DFT results

* amorphous InGaZnO4 of low density (4.75 g/cm³), O atom (neighbours Ga at 1.77 Å (which has 4 O), Zn at 2.03 Å (4 O), In at 2.14 Å (5 O)), defect-free, quenched sample 3: LAK ΔSCF on r2SCAN geometries (remark: not checked against measurements; a learned potential made the glass) core-level O 1s binding-energy shift (relative to its element's mean in the defect-free film) -0.06 eV